Simulation summary

| Formula | Space group | Case | Method | Remark | Average in-plane stress (tensile positive) [GPa] |
|---|---|---|---|---|---|
| ErGa₄Ti₂ | I4/mmm, no. 139 | biaxially strained by +1.5% in the (001) plane | PBEsol | doubtful: the cell may not be fully relaxed | 2.787 |
| Hf₅RhRu₄ | P4/mmm, no. 123 | biaxially strained by -1% in the (001) plane | r2SCAN | - | -4.310 |
| Co₃MoW₂ | Pmm2, no. 25 | biaxially strained by +2.4% in the (010) plane | HISS | - | 6.175 |
| Ti3Cu4 | I4/mmm | -1.2% biaxial strain in the (001) plane | PBEsol | doubtful | -2.541 |
| Sb2InSn | P4/mmm | -3% biaxial strain in the (001) plane, other dimensions held | HISS | - | -6.178 |
| AlBa₂Zn | Imm2, no. 44 | biaxially strained by -2.25% in the (100) plane | N12 | - | -1.666 |
| Pt₅Yb | Cm, no. 8 | biaxially strained by +2% in the (001) plane | PBEsol | - | 5.953 |
| C₆Cl₄O₂ | P2₁/c, no. 14 | biaxially strained by +4.5% in the (001) plane | CHGNet 0.3.0+D3(BJ) (machine-learned potential) | doubtful: it relaxed to a cell whose proportions differ from the given one's by over 8% | 0.285 |
| AlCo₂Ta₂ | P4/mbm, no. 127 | biaxially strained by +1.5% in the (001) plane | r2SCAN | - | 3.850 |
| CuInBr4 | C2/m | +2.4% biaxial strain in the (100) plane, other dimensions held | LDA | - | 1.893 |
| Pb₃SSeSnTe₂ | Pmm2, no. 25 | biaxially strained by -0.8% in the (001) plane | r2SCAN | - | -0.768 |
| BaLaMn₂S₅ | P4/mmm, no. 123 | biaxially strained by +0.75% in the (001) plane | PBEsol | - | 1.196 |
| CoMgNi₃O₈ | R3̄m, no. 166 | biaxially strained by +3% in the (112̄0) plane | HSE06 | - | 6.229 |
| AlFeSn | I4mm, no. 107 | biaxially strained by +0.75% in the (001) plane | LAK | doubtful | 0.236 |
| La5CoSn | P4/mmm | -3.6% biaxial strain in the (001) plane | LDA | - | -3.078 |
| CaO₈Pd₄ | R3̄m, no. 166 | biaxially strained by +3% in the (0001) plane, cell otherwise fixed | r2SCAN | - | 7.968 |